DFT results

compound & space group & system & functional & remark & result \\
\hline
intermetallic Zr$_{3}$In$_{2}$Al & P4/mmm, #123 & - & HSE06 hybrid DFT & doubtful: it includes the strain energy of another functional's geometry & heat of formation -0.45 eV atom⁻¹ \\
SnPd7Te8 & P2/m & middle pair & r2SCAN meta-GGA & - & average DOS within approximately ±0.4 eV of the Fermi level 0.524 states/eV per atom \\